DFT results

monoclinic HfO2, tungsten–zirconium defect pair (W_{Hf}–Zr_{Hf}), charge +1, spin 1/2, about C1 symmetry, nucleus: Zr with 7 O at 2.04 to 2.29 Å, part of the defect, 3.45 Å from the atom with the most spin by r2SCAN on HSE06 geometries (remark: not checked against measurements) -> quadrupolar coupling constant of ⁹¹Zr -29.2 MHz
bare Nb(110), ordered monolayer of the carboxylic acid C11H5F17O2 (R-COOH → RCOO* + ½ H2, R = 1H,1H,2H,2H-perfluorodecyl), 2.61 molecules per nm², 1 per cell by rev-vdW-DF2 (remark: this kind of calculation missed its lab check; such tilts were far too large; a carboxylate has bent over, and binds through its carbon too) -> off-normal tilt of the molecular chains 48 deg
ordered Ga0.75Al0.25P (P-43m), interstitial ruthenium atom (Ru_{i}), chemically ordered alloy, growth conditions giving the lowest formation energy, Δμ(Ru) = -0.7 eV with respect to elemental Ru by r2SCAN with HSE06 band edges (remark: a lower state may be missing; an unsure finite-size correction; not checked against measurements) -> charge-state +3 formation energy (E_F at the VB maximum) 2.69 eV
amorphous ternary oxide containing gallium and zinc in a mole ratio of 1 to 2, Ga atom (bonded to 4 O at 1.82 to 1.86 Å) (the higher in coupling of 2 such), pristine, quenched model 7 by r2SCAN with semicore states (remark: such values missed their lab check; a learned potential made the glass) -> ⁷¹Ga quadrupole coupling constant (C_Q) 12.0 MHz
LaCl3(10-10), reaction La(OCH3)* + Cl* + CH3OH(g) → La(OCH3)2* + HCl(g) at a top La atom (originally bonded to 8 Cl), surface area of 1.96 nm² per cell by r2SCAN+rVV10 (remark: not checked against measurements) -> reaction energy of the ligand uptake step 0.46 eV
bare θ-TaN(0001), ending in Ta, ordered monolayer of the carboxylic acid C7H6O2 (R-COOH → RCOO* + ½ H2, R = phenyl), grafting density 3.36 molecules/nm², 1 per simulation cell by BEEF-vdW on rev-vdW-DF2 geometries (remark: not checked against measurements) -> work function of the unfunctionalized surface 5.25 eV
Si-I, bismuth–tellurium defect pair (Bi_{Si}–Te_{Si}), M_tot = 0 μ_B at q = +3, M_tot = 1 μ_B at q = +2 by DD-r2SCAN (remark: one charge is never the lowest (negative U); the pair isn't bound at some charges) -> total mass-weighted distortion ΔQ (+3/+2) 3.63 amu^½ Å, largest atomic displacement between the +3 and +2 charge states 0.26 Å
wurtzite GaN, vacancy–fluorine defect pair (V_{Ga}–F_{i}), M_tot = 0 μ_B at q = -2, M_tot = 1 μ_B at q = -3 by DD-r2SCAN (remark: one charge is never the lowest (negative U)) -> total mass-weighted distortion ΔQ (-2/-3) 6.55 amu^½ Å, largest atomic displacement between the -2 and -3 charge states 1.29 Å
alpha-quartz SiO2, gold-for-silicon substitution (Au_{Si}), charge-state-specific ground-state geometry by hybrid DFT (HSE06) (remark: depends on the cell's size; not checked against measurements) -> hydrostatic strain-induced shift in formation energy for charge state q = -1 at ΔV/V = -1.5%, with E_F at the valence band maximum 128 meV, hydrostatic strain-induced shift in formation energy for charge state q = -1 at ΔV/V = +1.5%, with E_F at the valence band maximum -112 meV, formation energy at +2% (001) biaxial strain relative to the unstrained crystal, charge state -1, Fermi level at the valence band maximum -153 meV, E_form(ε = -1%) − E_form(ε = 0), uniaxial σ ∥ [100], q = -1, E_F = E_V, lowest-energy orientation -13 meV, E_form(ε = +1%) − E_form(ε = 0), uniaxial σ ∥ [100], q = -1, E_F = E_V, lowest-energy orientation -100 meV
clean InAs(110), reaction Te (adatom) + As (top layer) → Te (top layer) + As (adatom) (incorporation of an adatom), 1.57 nm² cell by RPBE//r2SCAN+rVV10 (remark: not checked against measurements) -> energy of incorporation, negative when favorable 0.10 eV
ordered Mg0.75Cd0.25Te (P-43m), nitrogen-for-tellurium substitution (N_{Te}), chemically ordered alloy by DD-RSH-CAM (remark: spin-orbit coupling matters here, and is left out; a charge may not be stable; a lower state may be missing; this method missed its lab check) -> (3+/+) CTL above the VBM 0.23 eV, (3+/+) CTL below the CBM 3.13 eV
Me-amd adsorbed on Ru(10-15) precovered with 23.6 B per nm², 1.69 nm² cell, Me-amd: N,N'-dimethylacetamidinate by rev-vdW-DF2 (remark: this method missed its lab check on clean surfaces; the search may have missed a lower arrangement of the layer) -> E_form (ref. CH4(g), NH3(g), H2(g)) 1.15 eV
the reactant complex of the gas-phase protolysis Ru(Me-amd)2(CO)2 + (CH3)3CNH2 → Ru((CH3)3CNH)(Me-amd)(CO)2 + HMe-amd, singlet; HMe-amd: N,N'-dimethylacetamidine, Me-amd: N,N'-dimethylacetamidinate by ωB97M-V//ωB97X-D3(BJ) (remark: not checked against measurements) -> relative enthalpy at 298 K (vs. separated reactants) -39.0 kJ/mol
HfZrO4 (Pc), Mg on Hf's site next to a vacancy of O, on the O site with 2 Hf + 1 Zr neighbours at a mean 2.11 Å, net spin 0 μB at charge +2 and 1 μB at charge +1 by DD-r2SCAN (remark: one charge is never the lowest (negative U); one vibration describes it poorly; from an extrapolated curve; such values missed their lab check) -> dimensionless Huang–Rhys coupling constant S for the defect relaxing in charge state +2 from its charge +1 geometry 43, dimensionless Huang–Rhys coupling constant S for the defect relaxing in charge state +1 from its charge +2 geometry 150
adsorbed MoP(PF3)4 on β-phase Mo2N(001) with a mixed Mo–N termination by rev-vdW-DF2 (remark: this method missed its lab check; a pose with a barely broken bond is lower; some starts fell apart, so it may be short-lived) -> formation energy relative to Mo(s), HF(g), PH3(g) and H2(g) -11.46 eV
amorphous ternary oxide containing indium and zinc in a mole ratio of 1 to 5, Zn atom (neighbours O at 1.86, 1.94 and 1.98 Å; nearest metal Zn at 2.62 Å; 2.21 Å from the defect) at an O vacancy with one H 2.7 Å away (charge 0; as H on metal; the missing O was bonded to 1 In and 2 Zn; the metals nearest to the vacant site are In at 1.7 Å, Zn at 2.2 Å, Zn at 2.5 Å, Zn at 2.6 Å and Zn at 3.1 Å) by LAK on r2SCAN geometries (remark: not checked against measurements; a learned potential made the glass; the isotropic part lacks core polarization; this form is never the stable one in HSE06) -> a_iso(⁶⁷Zn) -0.6 MHz, zinc-67 principal hyperfine parameter A of smallest magnitude -5.0 MHz, intermediate-magnitude principal value of the ⁶⁷Zn hyperfine tensor -8.5 MHz, largest-magnitude principal value of the ⁶⁷Zn hyperfine tensor 11.7 MHz
Al(CH3)Cl_ads → Al(CH3)_ads + Cl_ads on aluminum-terminated NiAl(100) by r2SCAN+rVV10//rev-vdW-DF2 (remark: this method puts whole depositions too far uphill) -> reaction energy for separately adsorbed reactants and products -0.61 eV
Al(CH3)2Cl(ads) → Al(CH3)Cl(ads) + CH3(ads) on Al/Cu-terminated θ CuAl2(101) by rev-vdW-DF2 (remark: this method missed its lab check) -> activation energy (E_a) relative to the adsorbed reactant state 0.44 eV, energy of the activated complex relative to the reactant in the gas phase -0.81 eV
amorphous Ga-Zn oxide (Ga:Zn = 5:1), O atom (neighbours Ga at 1.84 Å (which has 4 O), Ga at 1.90 Å (5 O), Ga at 2.05 Å (5 O)), defect-free, quenched sample 8, 1 eV broadening, energy scale calibrated to ZnO's measured peak by LAK with a full core hole on r2SCAN geometries (remark: such values missed their lab check; a learned potential made the glass) -> O K-edge XANES onset energy at σ = 0.25 Mb 532.46 eV, O K-edge XAS centroid (528–548 eV) 538.78 eV, O K-edge XAS peak position (1st of 3 peaks) 534.9 eV, position of the 2nd of 3 oxygen K-edge absorption peaks 540.3 eV, O K-edge absorption peak energy (3rd of 3 peaks) 546.0 eV
decomposition of surface-bound CH3CH(CH3)OH to surface-bound CH3C(CH3)OH and H on Mo(110) with 4.5 coadsorbed N(CH3)2 per nm², in-plane cell area 1.12 nm² by RPBE//rev-vdW-DF2 (remark: the layer rearranges into a higher form than its reference, and a lower one may exist; it binds differently on the clean surface) -> transition-state energy relative to that on the clean surface, both referenced to the gas phase 2.34 eV
gaseous InC6H16NO in the saturated vapor over solid In2(C2H6NO)2(Et)4 (C2H6NO has SMILES NCC[O-]), molecular crystal, space group P21/c, 2 formula units per primitive cell, hypothetical packing copied from the Al analogue by rev-vdW-DF2 (remark: this method missed its lab check on differences between like compounds; melting and decomposition are ignored; this method overstates metal-organics' vapor pressures, on average over tenfold; this functional's sublimation energies depend on the pseudopotentials) -> gas-phase mole fraction at the 1 Torr saturation temperature 0.0059
protonolysis reaction Sn(CH3)4(g) + HCOOH(g) → Sn(HCOO)(CH3)3(g) + CH4(g) by transition-state theory with Eckart tunneling on ωB97M-V//ωB97X-D3(BJ) (remark: this method missed its lab check on rates) -> log₁₀ reaction probability per collision (100 °C, high-pressure limit) -18.9, log₁₀ reaction probability per collision (200 °C, high-pressure limit) -16.0, log₁₀ reaction probability per collision (300 °C, high-pressure limit) -14.0, log₁₀ reaction probability per collision (400 °C, high-pressure limit) -12.6
an extra Co atom in amorphous MgAl2O4, mean over cells' lowest sites by PBEsol on r2SCAN geometries (remark: not checked against measurements; a learned potential made the glass) -> (3+/2+) CTL above the VBM 0.00 eV, (2+/+) CTL above the VBM 1.61 eV
B diffusion along the Cu(111)/N-terminated WC-type TaN(0001) coincidence interface, 4:3 lattice match, 30° rotation, strains of -0.6% and -0.6% in TaN by DFT (r2SCAN) (remark: this method missed its lab check; an idealized interface) -> interstitial B E_m ∥ [-101] 1.14 eV, interstitial B E_m ∥ [1-21] 1.14 eV
amorphous indium gallium zinc oxide with an atomic ratio of In:Ga:Zn = 3:1:1, In atom (bonded to 4 O; to 5 O without the defect; 2.57 Å from the defect) at an O vacancy holding one H (charge +1; as H on metal; the missing O was bonded to 4 In; nearest metals In at 2.1 Å, In at 2.2 Å, In at 2.6 Å, In at 2.6 Å and In at 3.7 Å) by DFT (r2SCAN) (remark: such values missed their lab check, which had only other elements; a learned potential made the glass) -> ¹¹⁵In NQCC (C_Q) 278 MHz, electric field gradient asymmetry parameter 0.78
ordinary Al–O bond near the interface between the Al2O3 film and the GaN(0001) surface, 1.1 Å into the amorphous Al2O3 from interface 2, the N face, (000-1), of GaN against Al2O3, total charge 0, reaction: Al-O + H2 → Al-H + H-O by hybrid DFT (HSE06) (remark: one path at one site in one model; not checked against measurements) -> forward activation energy 1.63 eV, reverse activation energy 0.36 eV, ΔE = E_final − E_initial 1.26 eV
pristine monoclinic ZrO2(-111), surface Zr atom (bonded to 6 O, and to N of the adsorbate; 1.2 Å below the adsorbate-free surface's top heavy atom) beside reacted Ta(NtBu)(NEt2)3 (split into C12H29N3Ta (on O and Zr) and C4H10N (on Zr)), surface concentration Γ = 0.56 nm⁻² by HSE06 ΔSCF on r2SCAN+rVV10 geometries (remark: its lab check passed, but had no case like this; its calibration, in a metal, may not carry over; other products may be lower; less sure for a transition metal in a compound) -> Zr 3d5/2 binding energy (referenced to the vacuum level of the adsorbate-free surface, calibrated to one measured line) 186.23 eV
F substituting for one Ni atom 3.4 Å beneath the (100) surface of ferromagnetic Ni by r2SCAN+rVV10 on rescaled rev-vdW-DF2 geometries (remark: the same calculation in rev-vdW-DF2 missed its lab check on pure metals) -> E_sub (F from HF(g) − ½ H2(g), Ni to FM bulk Ni) 2.88 eV, impurity segregation energy, E(this site) − E(same site type 5.2 Å deep) -0.08 eV
aqueous-phase Si–F hydrolysis of Si(OH)3-F by H2O, associative mechanism, in pure water, 2 extra water molecules treated explicitly by r2SCAN-D4/SMD//B3LYP-D4 (remark: this method missed its lab check; the change with temperature is unreliable) -> base-10 logarithm of the per-bond Eyring rate (s⁻¹) in neat water at 80 °C 1.5, base-10 logarithm of the per-bond Eyring rate (s⁻¹) in neat water at 160 °C 1.8
pristine anatase TiO2(101), O atom (bonded to C; one of 4 alike) of intact adsorbed W(CO)6, surface concentration Γ = 0.86 nm⁻² by PBEsol ΔSCF on r2SCAN+rVV10 geometries (remark: its lab check passed, but had no case like this) -> O 1s binding energy (referenced to the vacuum level of the adsorbate-free surface, calibrated to one measured line) 539.37 eV, O 1s core-level shift with respect to the substrate line 3.70 eV
amorphous indium gallium zinc oxide with an atomic ratio of In:Ga:Zn = 2:3:1, O atom (neighbours Ga at 1.94 Å (which has 5 O), Zn at 1.99 Å (4 O), In at 2.15 Å (6 O)), quenched structure 5, no defects, broadening of 1 eV, energy axis shifted so the ZnO peak matches experiment by r2SCAN with half a core hole (remark: such values missed their lab check; a learned potential made the glass) -> energy position of peak 5 of 5 in the O K-edge X-ray absorption near-edge structure 547.4 eV
reactant complex of the gas-phase protolysis MoO2(acac)2 + (CH3)3CNH2 → MoO2((CH3)3CNH)(acac) + Hacac, singlet; Hacac: acetylacetone (enol), acac: acetylacetonate by ωB97X-D3(BJ) -> r(H–O) for the bond made in the reaction 1.86 Å, H-O Mayer bond order (bond formed by the reaction) 0.08